Calculated properties

Ni(iPr-amd)2 adsorbed on Al/Ni-terminated NiAl(110) precovered with 4.9 C2H5 per nm², 1.64 nm² cell, iPr-amd: N,N'-diisopropylacetamidinate
functional: rev-vdW-DF2
longest C-C bond length within the adsorbate: 1.54 Å
longest Ni-N bond length within the adsorbate: 1.95 Å
longest C-N bond length within the adsorbate: 1.46 Å

cyclo[CH(CH2CH3)CH2CH2CH2CH2](ads) on Rh(100)
functional: rev-vdW-DF2
longest C-C bond length within the adsorbate: 1.55 Å